Simulation summary

Formula	Case	Method	Remark	Result
Ru(EtCp)2 adsorbed on Ru(10-15) precovered with 11.8 H per nm²	periodic surface cell of 1.69 square nanometres	rev-vdW-DF2	an adsorbate's ring lies on the surface, and has nearly left its metal; an adsorbed state may be short-lived	shortest Ru-Ru bond length at the adsorbate/surface interface 2.71 Å; shortest C–Ru bond length between adsorbate and surface 2.17 Å; shortest H–Ru bond length between adsorbate and surface 2.00 Å; maximum C-C bond length within the adsorbate 1.54 Å; max. Ru-C bond length (adsorbate) 2.41 Å
Ru(acac)2(CO) adsorbed on Al/Ru-terminated RuAl(110)	acac: acetylacetonate	rev-vdW-DF2	-	shortest Ru-Ru bond length at the adsorbate/surface interface 2.43 Å; shortest Ru–Al bond length between adsorbate and surface 2.58 Å; shortest C–Ru bond length between adsorbate and surface 1.95 Å; shortest O–Al bond length between adsorbate and surface 1.89 Å; shortest O–Ru bond length between adsorbate and surface 2.14 Å; maximum C-C bond length within the adsorbate 1.51 Å